First-principles data

With ωB97M-V/SMD//B3LYP-D4 with no outer waters, we obtain for aqueous [V(C6H4O2)(H2O)4]⁺ (octahedral, triplet, ligand bound by 2 phenolic O; ligand, in any protonation state: catecholate) a Wiberg bond order between V and the ligand's phenolic O of 0.64, a lowest V–H2O bond order (Wiberg) of 0.27 and a maximum V–OH₂ Wiberg bond index of 0.33.